First-principles data

Within transition-state theory on optB88-vdW//r2SCAN+rVV10, the reaction MoCl5 → MoCl4* + Cl* at a full inhibitor layer of hexanethiol (bound by HexSH → C6H13S* + ½ H2; 5.6 per nm²), less one molecule per cell, on bare (100) face of TiN (in-plane cell area 1.78 nm², pressure of the gas 10 Pa) (remark: not checked against measurements; from a constrained structure, not a true saddle; other bonds change too; the inhibitors move aside, over an unknown barrier; the top may be a constrained point on the way into the layer; with estimated vibrations) is found to have a log10 of the rate constant of the reverse reaction in s⁻¹ at 400 °C of -6.4.
Within transition-state theory on optB88-vdW//r2SCAN+rVV10, the reaction Ru(EtCp)(dmpd) → C14H19Ru* + H* (by C-H scission; Ru(EtCp)(dmpd) = (2,4-dimethylpentadienyl)(ethylcyclopentadienyl)ruthenium) at a full inhibitor layer of (dimethylamino)trimethylsilane (bound by SiMe3(NMe2) → SiC5H14N* + ½ H2; 1.9 per nm²), less one molecule per cell, on pristine Ru(0001) (in-plane cell area 1.57 nm², pressure of the gas 10 Pa) (remark: not checked against measurements; an unconfirmed saddle; with estimated vibrations) is found to have a log10 of the rate constant of the reverse reaction in s⁻¹ at 250 °C of 5.5 and a log10 of the reactive sticking coefficient at 250 °C of 0.0.
The reaction O-H* + Hf(NMe2)4 → O-Hf(NMe2)3* + HNMe2 (Hf(NMe2)4 = tetrakis(dimethylamido)hafnium) at a full inhibitor layer of acetic acid (bound by AcOH + OH* → C2H3O2* + H2O; 5.4 per nm²) on amorphous Al₂O₃ with 7.2 OH/nm² (in-plane cell area 1.11 nm², pressure of the gas 10 Pa) was studied in transition-state theory on r2SCAN+rVV10 (remark: not checked against measurements; a surface atom is drawn up, over an unknown barrier; one patch of a glass that a learned potential made; the reference layer relaxed to a lower form; the slab has a lower form; with estimated vibrations), where its log10 of the rate constant of the reverse reaction in s⁻¹ at 250 °C equals 6.6.
The reaction [C2H5O]* + HfCl4 → Cl* + [C2H5O]HfCl3* at a full inhibitor layer of ethanol (bound by EtOH + OH* → C2H5O* + H2O; 4.5 per nm²) on hydroxylated monoclinic ZrO2(-111), with 4.5 bridging OH per nm² (1.33 nm² cell, gas at 10 Pa) was studied in transition-state theory on ωB97M-V//r2SCAN+rVV10 (remark: not checked against measurements; from a constrained structure, not a true saddle; in the adsorbed product the ligand only bridges to the surface; other bonds change too; with estimated vibrations), where its log10 of the rate constant of the reverse reaction in s⁻¹ at 250 °C equals -7.4.
Within transition-state theory on optB88-vdW//r2SCAN+rVV10, the reaction HfCp(NMe2)3 → C11H22HfN3* + H* (by C-H scission; HfCp(NMe2)3 = (cyclopentadienyl)tris(dimethylamido)hafnium) at a full inhibitor layer of butyl(dimethylamino)dimethylsilane (bound by SiMe2(nBu)(NMe2) → SiC8H20N* + ½ H2; 2.0 per nm²) on bare W(110) (1.48 nm² cell, gas at 10 Pa) (remark: not checked against measurements; a product has no bond to the surface, and might desorb; with estimated vibrations) is found to have a log10 of the rate constant of the reverse reaction in s⁻¹ at 250 °C of 5.8.
The reaction RuO4 → RuO4* (between the inhibitors) at a full inhibitor layer of 1,2,4-triazole (bound by triazole → C2H2N3* + ½ H2; 5.4 per nm²) on bare Cu(111) (1.48 nm² cell, gas at 10 Pa) was studied in transition-state theory on optB88-vdW//r2SCAN+rVV10 (remark: not checked against measurements; a structure isn't fully relaxed; from a constrained structure, not a true saddle; the inhibitors move aside, over an unknown barrier; the top may be a constrained point on the way into the layer; with estimated vibrations), where its log10 of the rate constant of the reverse reaction in s⁻¹ at 250 °C equals 0.6.
The reaction Mo(MeCp)(CO)2(NO) → O* + C8H7MoNO2* (Mo(MeCp)(CO)2(NO) = dicarbonyl(methylcyclopentadienyl)(nitrosyl)molybdenum) at a full inhibitor layer of acetic acid (bound by AcOH → C2H3O* + O* + ½ H2; 3.9 per nm²), less one molecule per cell, on pristine Mo(110) (in-plane cell area 1.54 nm², pressure of the gas 10 Pa) was studied in transition-state theory on r2SCAN+rVV10 (remark: not checked against measurements; an unconfirmed saddle; with estimated vibrations), where its log10 of the rate constant of the reverse reaction in s⁻¹ at 250 °C equals -5.3 and its log10 of the reactive sticking coefficient at 250 °C equals 0.0.
The reaction O-H* + Hf(NMe2)4 → O-Hf(NMe2)3* + HNMe2 (Hf(NMe2)4 = tetrakis(dimethylamido)hafnium) at a full inhibitor layer of butanethiol (bound by BuSH + OH* → C4H9S* + H2O; 3.3 per nm²), less one molecule per cell, on amorphous HfO₂ with 6.7 OH/nm² (in-plane cell area 1.19 nm², pressure of the gas 10 Pa) was studied in transition-state theory on optB88-vdW//r2SCAN+rVV10 (remark: not checked against measurements; an unconfirmed saddle; one patch of a glass that a learned potential made; with estimated vibrations), where its log10 of the rate constant of the reverse reaction in s⁻¹ at 250 °C equals 8.3 and its log10 of the reactive sticking coefficient at 250 °C equals 0.0.
The reaction Ru(PhEt)(Et-chd) → Ru(PhEt)* + Et-chd (Ru(PhEt)(Et-chd) = (1-ethyl-1,4-cyclohexadiene)(ethylbenzene)ruthenium) on amorphous Si3N4 with 4.3 NH2 and 4.3 NH per nm² (1.16 nm² cell, gas at 10 Pa) was studied in transition-state theory on HSE06-D3(BJ)//r2SCAN+rVV10 (remark: r2SCAN+rVV10 missed its lab check on sticking probabilities; a lower path may exist; an approximate top, which may be no true saddle; its edge-sharing tetrahedra may be unusually reactive; one patch of a glass that a learned potential made; the slab has a lower form), where its log10 of the rate constant of the reverse reaction in s⁻¹ at 250 °C equals 11.2 and its log10 of the reactive sticking coefficient at 250 °C equals -12.2.
The reaction MoF6 → MoF4* + F* + F* (in which further bonds part too) on bare (100) face of TiC (in-plane cell area 1.21 nm², pressure of the gas 10 Pa) was studied in transition-state theory on optB88-vdW//r2SCAN+rVV10 (remark: r2SCAN+rVV10 missed its lab check on sticking probabilities; a lower path may exist; other bonds change too; the saddle covers only part of the step; the saddle may be that of another motion), where its log10 of the rate constant of the reverse reaction in s⁻¹ at 250 °C equals 6.8 and its log10 of the reactive sticking coefficient at 250 °C equals 0.0.
The reaction O-H* + Hf(OiPr)4 → O-Hf(OiPr)3* + iPrOH (Hf(OiPr)4 = tetraisopropoxohafnium) on Cu native-oxide surrogate, Cu₂O(100) with 5.6 bridging OH per square nanometer (in-plane cell area 1.43 nm², pressure of the gas 10 Pa) was studied in transition-state theory on HSE06-D3(BJ)//r2SCAN+rVV10 (remark: r2SCAN+rVV10 missed its lab check on sticking probabilities; crowded by its periodic images), where its log10 of the rate constant of the reverse reaction in s⁻¹ at 250 °C equals 11.1 and its log10 of the reactive sticking coefficient at 250 °C equals 0.0.
The reaction Ru(PhEt)(Et-chd·H)* + H2 → Ru(Et-chd·H)(H2)* + PhEt (with further changes of bonds) on methylated amorphous SiO2 (a model of SiOCH), with 2.8 Si-CH3 and 1.4 OH per nm², carrying the product of O-H* + Ru(PhEt)(Et-chd) → O-Ru(PhEt)(Et-chd·H)* (in-plane cell area 1.45 nm², pressure of the gas 10 Pa) was studied in transition-state theory on r2SCAN+rVV10 (remark: not checked against measurements; a lower path may exist; a structure isn't fully relaxed; an unconfirmed saddle; one patch of a glass that a learned potential made; other bonds change too; the saddle may be that of another motion; the slab may have a lower form; with estimated vibrations), where its log10 of the rate constant of the reverse reaction in s⁻¹ at 250 °C equals -0.6.
The reaction MoCl5 → MoCl4* + Cl* at a full inhibitor layer of acetic acid (bound by AcOH + OH* → C2H3O2* + H2O; 5.7 per nm²), less one molecule per cell, on native cobalt oxide, modelled as wurtzite CoO(0001) with 5.7 bridging OH/nm² (in-plane cell area 1.40 nm², pressure of the gas 10 Pa) was studied in transition-state theory on HSE06-D3(BJ)//r2SCAN+rVV10 (remark: not checked against measurements; from a constrained structure, not a true saddle; in the adsorbed product the ligand only bridges to the surface; its electronic state is in doubt; other bonds change too; the rate leaves out the wait in a deeper state, so may be far too fast; the top may be a constrained point on the way into the layer; with estimated vibrations), where its log10 of the rate constant of the reverse reaction in s⁻¹ at 400 °C equals -8.6.
Within transition-state theory on r2SCAN+rVV10, the reaction [C4H9O3P]H* + HfCl4 → [C4H9O3P]HfCl3* + HCl at a full inhibitor layer of butylphosphonic acid (bound by BuPO3H2 → PC4H10O3* + H*; 3.8 per nm²) on clean C54-TiSi₂(001) (in-plane cell area 1.57 nm², pressure of the gas 10 Pa) (remark: not checked against measurements; a chelated product may be lower; the slab has a lower form; with estimated vibrations) is found to have a log10 of the rate constant of the reverse reaction in s⁻¹ at 250 °C of 12.1.